According to optB88-vdW//rev-vdW-DF2, the dissociation of adsorbed SiHCH3 into adsorbed CH3 and SiH on the Si-terminated TaSi2(10-12) surface (remark: the same calculation in rev-vdW-DF2 missed its lab check; the surface itself rearranges) has an activation energy from the adsorbed reactant of 1.36 eV.

At the rev-vdW-DF2 level, the reaction PhEt* → cyclo[C(CHCH3)CHCHCHCHCH]* + H* on Mo(321) (PhEt: ethylbenzene) (remark: this method missed its lab check) shows an activation energy from the adsorbed reactant of 0.18 eV and a transition-state level on the energy profile, with the gas-phase reactant as zero of -2.44 eV.

According to r²SCAN+rVV10//rev-vdW-DF2, the surface reaction CNH2(a) → CNH(a) + H(a) on the Si termination of HfSi(210) (unit cell axes b < c < a) (remark: the same calculation in rev-vdW-DF2 missed its lab check) has an activation energy from the adsorbed reactant of 1.26 eV.

At the RPBE//rev-vdW-DF2 level, the dissociation step *CHCHCH → *C2H2 + *CH on the (111) facet of NiSi terminated by both Ni and Si (remark: a much lower path may exist) shows an activation energy from the adsorbed reactant of 1.78 eV.

According to RPBE//rev-vdW-DF2, the reaction Rh(C2H4)2(Cp)* → Rh(C2H4)2* + (Cp)* on Rh(111) precovered with 12.7 H per nm² (1.57 nm² cell) (remark: DFT didn't follow the whole path; the saddle is mainly another motion than the bond's breaking; the reactant is unbound in this method, so this means little) has an activation energy from the adsorbed reactant of 0.65 eV.

According to RPBE//rev-vdW-DF2, CHNC(ads) → CH(ads) + CN(ads) on Ru(0001) has an activation energy from the adsorbed reactant of 0.51 eV.

At the r²SCAN+rVV10//rev-vdW-DF2 level, SiCl2CH3(ads) → CH3(ads) + SiCl2(ads) on Co(0001) (remark: the same calculation in rev-vdW-DF2 missed its lab check) shows an activation energy from the adsorbed reactant of 0.88 eV.

At the r²SCAN+rVV10//rev-vdW-DF2 level, Al(Me-amd)(C2H5)2* → Al(C2H5)2* + Me-amd* on Al/Ir-terminated IrAl(110) (Me-amd: N,N'-dimethylacetamidinate) (remark: the same calculation in rev-vdW-DF2 missed its lab check) shows an activation energy from the adsorbed reactant of 0.19 eV and a transition-state level on the energy profile, with the gas-phase reactant as zero of -2.25 eV.

According to optB88-vdW//rev-vdW-DF2, the reaction Al(N(CH3)2)I2* → Al(N(CH3)2)I* + I* on Al-terminated γ-TiAl(110) (remark: the same calculation in rev-vdW-DF2 missed its lab check) has an activation energy from the adsorbed reactant of 0.05 eV and a transition-state level on the energy profile, with the gas-phase reactant as zero of -2.57 eV.

According to RPBE//rev-vdW-DF2, the reaction TaCpN(CO)* → TaCpN* + CO* on N-terminated ε-TaN(10-11) has an activation energy from the adsorbed reactant of 0.60 eV.

At the RPBE//rev-vdW-DF2 level, the cleavage of adsorbed CH3N into adsorbed CH2N and one H adatom on the Si-terminated (021) face of TiSi2 in the C49 structure (lattice constants ordered a < c < b) shows an activation energy from the adsorbed reactant of 1.07 eV.

At the RPBE//rev-vdW-DF2 level, Mo(PF3)2* → Mo(PF3)* + PF3* on Si-terminated tetragonal MoSi2(112) (remark: the top lies below the separated reactants or products) shows an activation energy from the adsorbed reactant of 1.23 eV.

At the r²SCAN+rVV10//rev-vdW-DF2 level, CN* → C* + N* on Al/Ni-terminated NiAl(110) (remark: the same calculation in rev-vdW-DF2 missed its lab check) shows an activation energy from the adsorbed reactant of 2.04 eV.

According to rev-vdW-DF2, the reaction SiO* → O* + Si* on Si-terminated CoSi2(111) (remark: this method missed its lab check) has an activation energy from the adsorbed reactant of 1.05 eV and a transition-state level on the energy profile, with the gas-phase reactant as zero of -1.38 eV.

According to r²SCAN+rVV10//rev-vdW-DF2, Al(N(CH3)2)Br2(ad) dissociation to AlBr2(ad) + N(CH3)2(ad) over Al3Ta(110) (Al termination) (remark: the same calculation in rev-vdW-DF2 missed its lab check) has an activation energy from the adsorbed reactant of 1.19 eV and a transition-state level on the energy profile, with the gas-phase reactant as zero of -1.79 eV.

At the RPBE//rev-vdW-DF2 level, the decomposition of adsorbed CuO(Me-amd) to adsorbed Cu(Me-amd) and adsorbed O on copper (111) (Me-amd: N,N'-dimethylacetamidinate) shows an activation energy from the adsorbed reactant of 0.75 eV.

According to r²SCAN+rVV10//rev-vdW-DF2, the reaction cyclo[C(CH3)CH2CH2CHCH]* → MeCpH* + H* on Ir(211) (MeCpH: 1-methylcyclopentadiene) (remark: the same calculation in rev-vdW-DF2 missed its lab check) has an activation energy from the adsorbed reactant of 0.03 eV.

At the r²SCAN+rVV10//rev-vdW-DF2 level, the dissociation step *Al(C2H5)2Cl → *Al(C2H5)Cl + *C2H5 on the (110) facet of RhAl terminated by both Al and Rh (remark: the same calculation in rev-vdW-DF2 missed its lab check) shows an activation energy from the adsorbed reactant of 0.29 eV and a transition-state level on the energy profile, with the gas-phase reactant as zero of -1.77 eV.

According to rev-vdW-DF2, the reaction Ti(CH3CH(CH3)O)4(NH2)* → Ti(CH3CH(CH3)O)4(NH)* + H* on N/Ti-terminated TiN(100) (remark: this method missed its lab check) has an activation energy from the adsorbed reactant of 1.37 eV.

At the r²SCAN+rVV10//rev-vdW-DF2 level, the reaction Al(C2H5)(acac)* → Al(acac)* + C2H5* on Al/Co-terminated CoAl(110) (acac: acetylacetonate) (remark: the same calculation in rev-vdW-DF2 missed its lab check; the program warned about an electronic state; the slab's lower magnetic state isn't used) shows an activation energy from the adsorbed reactant of 0.70 eV.

At the RPBE//rev-vdW-DF2 level, the reaction Al(CH3)2BrCl* → Al(CH3)2Br* + Cl* on Al/Sc-terminated Al3Sc(111) shows an activation energy from the adsorbed reactant of 0.24 eV.

At the rev-vdW-DF2 level, the dissociation of adsorbed BH2F into adsorbed BHF and H on W(110) (remark: this method missed its lab check) shows an activation energy from the adsorbed reactant of 0.05 eV and a transition-state level on the energy profile, with the gas-phase reactant as zero of -2.15 eV.

At the optB88-vdW//rev-vdW-DF2 level, the dissociation of adsorbed SiCl2SiCl3 into adsorbed SiCl3 and SiCl2 on the Si-terminated NbSi2(10-12) surface (remark: the same calculation in rev-vdW-DF2 missed its lab check; the saddle has no imaginary mode on a rigid slab) shows an activation energy from the adsorbed reactant of 0.53 eV.

At the r²SCAN+rVV10//rev-vdW-DF2 level, the reaction MoO(HCl)NCl2* → MoONCl2* + HCl* on Mo/N-terminated β-Mo2N(001) (remark: the same calculation in rev-vdW-DF2 missed its lab check; the surface itself rearranges; only an estimate, as no saddle converged) shows an activation energy from the adsorbed reactant of 3.03 eV.